Computed values

formula, symmetry, case, method, remark, result
ScZr₄N, C2/c, -, r²SCAN, -, root-mean-square Fermi velocity 1.74 10⁵ m/s; plasma frequency along a 2.10 eV; plasma frequency along b 1.92 eV; plasma frequency along c 2.11 eV
Ni5Pt3, P4/mmm, -, r²SCAN, the magnetic order is undecided, largest atomic moment 0.96 μB; magnetisation 0.58 T; size of the spin polarisation at Fermi level 66 %; lead of parallel spins over the best other order 4 meV per magnetic atom
Pd₅Te₂, C2/c, -, r²SCAN, -, net magnetic moment 0.0 μB per atom
Mo₃Os₂C, P4₁32, (310) surface, r²SCAN, -, surface energy 3.1 J/m²
SrZr(BO₃)₂, R3̄, (101̄4) surface, r²SCAN, -, surface energy 0.9 J/m²
Tl₆Si₂O₇, P3̄, -, HSE06, -, calculated least direct gap 2.18 eV
CuIn2AsS2, I-4m2, -, r²SCAN, without scattering by electrons, lattice thermal conductivity along a at 300 K by the Boltzmann equation in r2SCAN 6.76 W/(m K); lattice thermal conductivity along b at 300 K by the Boltzmann equation in r2SCAN 6.76 W/(m K); lattice thermal conductivity along c at 300 K by the Boltzmann equation in r2SCAN 4.95 W/(m K); mean lattice thermal conductivity with one isotope of each element at 300 K by the Boltzmann equation in r2SCAN 6.17 W/(m K); lattice thermal conductivity in its best direction at 300 K by the Boltzmann equation in r2SCAN 6.76 W/(m K)
AuSi, Pnma, (301) surface, r²SCAN, -, surface energy 0.8 J/m²
Ca₂ScMn₆Si₆, I4/mmm, -, r²SCAN, -, density 4.10 g/cm³; energy above competing phases 30 meV/atom; cohesive energy 4.20 eV/atom; states at Fermi level 0.54 per eV per atom
CaGa₄O₇, C2/c, -, Boltzmann equation in r2SCAN, -, "share of the lattice thermal conductivity that is tunnelling between modes at 300 K by the Boltzmann equation in r2SCAN 6.73 %; ratio of the best direction's lattice thermal conductivity to the worst's at 300 K by the Boltzmann equation in r2SCAN 1.58; lattice thermal conductivity in r2SCAN at 300 K in the worst direction 6.06 W/(m K); mean width of the phonons, as a share of their frequency, at 300 K by the Boltzmann equation in r2SCAN 1.32 %; mean lattice thermal conductivity at 300 K by the Boltzmann equation in r2SCAN 7.23 W/(m K)"
CuVSbO₆, Pc, -, r2SCAN+U, -, net magnetic moment 0.0 μB per atom
Ca₃YTi₄O₁₂, Im3̄m, -, G0W0 from r2SCAN, -, narrowing of the bands at the Fermi level by G0W0 from r2SCAN 9 %; occupied bandwidth by G0W0 from r2SCAN 0.34 eV; quasiparticle weight Z at the Fermi level by G0W0 from r2SCAN 0.581
Rb₂AgRhCl₆, P3̄m1, -, "r2SCAN+rVV10 with independent particles and HSE06's gap, at 589 nm", -, "birefringence at 589 nm, if that lies below the direct gap 0.033; refractive index at 589 nm, if that lies below the direct gap 1.92"
ScV2Al4, I4/mmm, (103) surface, PBEsol, -, surface energy 2.1 J/m²
YMgNi4, F-43m, -, PBEsol, -, net magnetic moment 0.0 μB per atom
HgCdTeSe, R3m, -, r2SCAN+rVV10, -, bulk modulus 48 GPa
HgCd₄Te₅, R3m, -, "r2SCAN, on the structure from r2SCANh", -, electronic permittivity in r2SCAN 8.76
γ-CsPbI3, Pnma, -, r2SCAN+rVV10, -, net magnetic moment 0.0 μB per atom
KInBr₄, Pnna, -, HSE06+D3, -, calculated band gap 4.2 eV
LaBiSe₃, Cmcm, -, phonons at Γ and the response to a field (r2SCAN+rVV10), -, "static permittivity, as AMSET was given it 44.5; polar phonon's effective energy 21 meV"
4H hexagonal perovskite BaRhO₃, -, -, r²SCAN, -, bulk modulus 123 GPa
CaGa₂P₂, P6₃/mmc, -, r²SCAN, -, net magnetic moment 0.0 μB per atom
AgCuHgSiSe₄, I4̄, -, r²SCAN, -, lattice thermal conductivity in its best direction at 300 K by the Boltzmann equation in r2SCAN 0.69 W/(m K)
V₁₂CrSi₃, Pmmm, (011) surface, r²SCAN, -, surface energy 2.7 J/m²
Bi₃(TeO₆)(BO₃), P6₃, gap: own, "MPB, on r2SCAN", -, shortest wavelength at which a waveguide's dispersion is anomalous 745 nm
Sc₃RuSi₃, C2/m, -, r²SCAN, -, bulk modulus 122 GPa
Ti₅Al₂CN₂, R3̄m, -, Boltzmann equation in r2SCAN, -, "share of the lattice thermal conductivity that is tunnelling between modes at 300 K by the Boltzmann equation in r2SCAN 0.83 %; mean width of the phonons, as a share of their frequency, at 300 K by the Boltzmann equation in r2SCAN 0.47 %"
YSc₂S₄, Cmmm, spin-orbit: if heavy, "phonons alone in r2SCAN, at 300 K", -, "phonon-limited resistivity at 300 K 25.73 μΩ cm; mean free path of electrons at 300 K in r2SCAN, with any correction for spin-orbit coupling 10.0 nm"
Ti₃GeO₈, Immm, -, "a calculation of effective masses (r2SCAN on HSE06's structure, without spin-orbit coupling)", -, holes' distance to the next band at their edge 0.53 eV
Y₅SbTe₄, I4/mmm, -, r2SCAN+rVV10, -, "spin polarisation of the current, negative for the minority spin 0.00 %; root-mean-square Fermi velocity 5.84 10⁵ m/s; lowest plasma frequency of any direction 1.92 eV; resistivity times mean free path 21.9 10⁻¹⁶ Ω m²; resistivity times mean free path, along the best axis 16.4 10⁻¹⁶ Ω m²; resistivity times mean free path, along the worst axis 68.0 10⁻¹⁶ Ω m²"
Mn₃WO₆, R3̄, "gap: HSE06, wavelength: 589, thickness: 500", "r2SCAN with independent particles and HSE06's gap, at long wavelengths", -, long-wave refractive index by independent particles 2.34; long-wave birefringence by independent particles 0.019
MgHg3S4, P-43m, -, r2SCAN's bands fitted to HSE06's (with spin-orbit coupling), -, "band gap of the bands used, in HSE06 with spin-orbit coupling 1.36 eV"